First-principles data

* SrTiO₃-based perovskite alloy with 6 Y on the Sr sublattice and 6 Al on the Ti sublattice per 8 formula units, one quasi-random structure, cell and atomic positions fully optimized: DFT (PBEsol) (remark: not checked against measurements) energy measured from the phase-separated perovskites 0.25 SrTiO₃ + 0.75 YAlO₃ 151.5 meV per formula unit